DFT results

| formula | case | theory | remark | result |
|---|---|---|---|---|
| clean tungsten (110) surface | MoO2Cl2 adsorbed on a full inhibitor layer of (dimethylamino)trimethylsilane (bound by SiMe3(NMe2) → SiC5H14N* + ½ H2; 2.0 per nm²), less one molecule per cell,, 1.48 nm² cell, gas at 10 Pa | transition-state theory on rev-vdW-DF2//r2SCAN+rVV10 | not checked against measurements; the adsorbed precursor has a lower state, perhaps behind a barrier; with estimated vibrations | log10(equilibrium coverage) of the molecularly adsorbed species at 400 °C, as a fraction of sites and with reactions neglected 0.0 |
| a-SiO$_2$ with an OH site density of 4.1 sites/nm² | H2 adsorbed on a full inhibitor layer of pivalic acid (bound by tBuCOOH + OH* → C5H9O2* + H2O; 2.8 per nm²), 1.45 nm² cell, gas at 10 Pa | transition-state theory on HSE06-D3(BJ)//r2SCAN+rVV10 | r2SCAN+rVV10 missed its lab check on layers' densities and losses; one patch of a glass that a learned potential made; the slab has a lower form | log10(equilibrium coverage) of the molecularly adsorbed species at 250 °C, as a fraction of sites and with reactions neglected -7.0 |
| clean ruthenium (0001) surface | RuO4 adsorbed on a full inhibitor layer of pyridine (bound by pyridine → pyridine*; 2.5 per nm²), 1.57 nm² cell, gas at 10 Pa | transition-state theory on optB88-vdW//r2SCAN+rVV10 | not checked against measurements; with estimated vibrations | log10(equilibrium coverage) of the molecularly adsorbed species at 250 °C, as a fraction of sites and with reactions neglected 0.0 |
| β-Si$_3$N$_4$(0001) with mixed OH/NH termination (6.0 and 6.0 groups per nm², respectively) | butanethiol adsorbed, 1.50 nm² cell, gas at 10 Pa | transition-state theory on r2SCAN+rVV10 | not checked against measurements; the slab has a lower form | log10(equilibrium coverage) of the molecularly adsorbed species at 250 °C, as a fraction of sites and with reactions neglected -7.8 |
| bare TiN(100) | HCOOH adsorbed, 1.16 nm² cell, gas at 10 Pa | transition-state theory on r2SCAN+rVV10 | not checked against measurements | log10(equilibrium coverage) of the molecularly adsorbed species at 250 °C, as a fraction of sites and with reactions neglected -1.6 |
| silicon (100) surface, 2×1 dimer reconstruction, with one hydrogen atom on each dimer atom | tricarbonyl(1,3-cyclohexadiene)ruthenium adsorbed, 1.18 nm² cell, gas at 10 Pa | transition-state theory on optB88-vdW//r2SCAN+rVV10 | not checked against measurements | log10(equilibrium coverage) of the molecularly adsorbed species at 250 °C, as a fraction of sites and with reactions neglected -8.3 |
| bare Mo(110) | HfCl4 adsorbed on a full inhibitor layer of trimethoxy(propyl)silane (bound by Si(nPr)(OMe)3 → SiC5H13O2* + CH2O* + ½ H2; 2.0 per nm²), less one molecule per cell,, 1.54 nm² cell, gas at 10 Pa | transition-state theory on rev-vdW-DF2//r2SCAN+rVV10 | not checked against measurements; it binds more strongly between the inhibitors; with estimated vibrations | log10(equilibrium coverage) of the molecularly adsorbed species at 250 °C, as a fraction of sites and with reactions neglected 0.0 |
| bare Cu(111) | (cyclopentadienyl)tris(dimethylamido)hafnium adsorbed on a full inhibitor layer of HCOOH (bound by HCOOH → CHO2* + ½ H2; 6.7 per nm²), 1.48 nm² cell, gas at 10 Pa | transition-state theory on rev-vdW-DF2//r2SCAN+rVV10 | not checked against measurements; with estimated vibrations | log10(equilibrium coverage) of the molecularly adsorbed species at 250 °C, as a fraction of sites and with reactions neglected -8.0 |
| a-Al$_2$O$_3$ with an OH site density of 7.2 sites/nm² | MoO2Cl2 adsorbed on a full inhibitor layer of isopropanol (bound by iPrOH + OH* → C3H7O* + H2O; 3.6 per nm²), 1.11 nm² cell, gas at 10 Pa | transition-state theory on HSE06-D3(BJ)//r2SCAN+rVV10 | not checked against measurements; one patch of a glass that a learned potential made; the slab has a lower form; with estimated vibrations | log10(equilibrium coverage) of the molecularly adsorbed species at 400 °C, as a fraction of sites and with reactions neglected -10.1 |
| a-HfO$_2$ with an OH site density of 6.7 sites/nm² | dichlorobis(cyclopentadienyl)hafnium adsorbed on a full inhibitor layer of (dimethylamino)trimethylsilane (bound by SiMe3(NMe2) + H* → SiC3H9* + C2H7N; 2.5 per nm²), 1.19 nm² cell, gas at 10 Pa | transition-state theory on rev-vdW-DF2//r2SCAN+rVV10 | not checked against measurements; one patch of a glass that a learned potential made; with estimated vibrations | log10(equilibrium coverage) of the molecularly adsorbed species at 250 °C, as a fraction of sites and with reactions neglected -8.3 |